crystal & space group & system & method & result \\
\hline
NbTi$_5$Si$_6$ & Immm & As-on-Si substitution (site 1 of 3), 1-in-12 replacement & r²SCAN & unit-cell parameter a 3.590 angstrom; lattice parameter b 4.441 angstrom; cell length c 22.45 angstrom; mean dopant–neighbour distance over the 12 closest atoms 2.797 angstrom; per-atom volume change ΔV/V$_0$ 1.868 % \\
Hf$_4$C$_2$SiGe & P$\bar{6}$m2 & - & r²SCAN & unit-cell parameter a 3.280 angstrom; cell length c 13.43 angstrom; volumetric mass density 11.13 g/cm^3; mean nearest-neighbour (NN) spacing 2.410 angstrom; minimum atomic pair distance r$_{min}$ 2.267 angstrom \\
CdSn$_5$O$_6$ & P1 & Bi-on-Sn substitution (site 3 of 5), 1-in-15 replacement & r²SCAN+D3(BJ) & unit-cell parameter a 5.384 angstrom; lattice parameter b 5.872 angstrom; cell length c 7.500 angstrom; mean dopant–neighbour distance over the 4 closest atoms 2.238 angstrom; per-atom volume change ΔV/V$_0$ 0.379 % \\
Ge7Si & Pm & Al substituting for Ge (site 7 of 7), 1 in 28 & r²SCAN & unit-cell parameter a 6.585 angstrom; lattice parameter b 3.962 angstrom; cell length c 6.893 angstrom; mean dopant–neighbour distance over the 4 closest atoms 2.454 angstrom; per-atom volume change ΔV/V$_0$ 0.323 % \\
GaAl$_5$P$_5$As & Pm & Sb-on-P substitution (site 3 of 5), 1-in-10 replacement & r²SCAN & unit-cell parameter a 6.814 angstrom; lattice parameter b 3.935 angstrom; cell length c 9.643 angstrom; mean dopant–neighbour distance over the 4 closest atoms 2.565 angstrom; per-atom volume change ΔV/V$_0$ 3.186 % \\
LaCu$_7$O$_{12}$ & Im$\bar{3}$ & Pt-on-Cu substitution (6-fold site), 1-in-14 replacement & r²SCAN & unit-cell parameter a 7.333 angstrom; mean dopant–neighbour distance over the 6 closest atoms 1.990 angstrom; per-atom volume change ΔV/V$_0$ 1.799 % \\
Ag$_2$GeS$_3$ & Cmc2$_1$ & Cd-on-Ag substitution, dopant: Cd, 8.33% & r²SCAN & unit-cell parameter a 11.75 angstrom; lattice parameter b 7.008 angstrom; cell length c 6.591 angstrom; mean dopant–neighbour distance over the 4 closest atoms 2.559 angstrom; per-atom volume change ΔV/V$_0$ 1.077 % \\
SnSi$_2$Ge$_3$ & Pmm2 & - & r²SCAN & unit-cell parameter a 4.053 angstrom; lattice parameter b 4.063 angstrom; cell length c 17.26 angstrom \\
SbP$_5$ & Cm & - & r²SCAN+D3(BJ) & unit-cell parameter a 12.99 angstrom; lattice parameter b 3.505 angstrom; cell length c 5.612 angstrom \\
Ca$_3$Sb$_2$S$_4$Te$_2$ & C2/m & - & r²SCAN+D3(BJ) & unit-cell parameter a 7.059 angstrom; lattice parameter b 4.075 angstrom; cell length c 20.10 angstrom \\
In3Ga4AsSb6 & Cm & - & PBEsol & unit-cell parameter a 7.632 angstrom; lattice parameter b 4.407 angstrom; cell length c 25.35 angstrom \\
Co$_3$CuAl$_4$ & P2/m & - & r²SCAN & unit-cell parameter a 4.064 angstrom; lattice parameter b 2.802 angstrom; cell length c 8.417 angstrom; volumetric mass density 6.093 g/cm^3; mean nearest-neighbour (NN) spacing 2.440 angstrom; cell angle beta (conventional cell) 97.94 ° \\
La$_2$ZrPd$_9$ & P4/mmm & - & r²SCAN & unit-cell parameter a 4.131 angstrom; cell length c 12.44 angstrom \\
rock-salt TiC & Fm-3m & Co substituting for Ti, 1 in 16 & r²SCAN & unit-cell parameter a 4.311 angstrom; mean dopant–neighbour distance over the 6 closest atoms 2.133 angstrom; per-atom volume change ΔV/V$_0$ -1.171 % \\
TmIr2 & Fd-3m & Ca substituting for Tm, 1 in 8 & PBEsol & unit-cell parameter a 7.462 angstrom; mean dopant–neighbour distance over the 16 closest atoms 3.141 angstrom; per-atom volume change ΔV/V$_0$ 0.168 % \\
Cs$_2$Se$_2$O$_5$ & P1 & - & PBEsol & unit-cell parameter a 5.358 angstrom; lattice parameter b 6.086 angstrom; cell length c 7.996 angstrom \\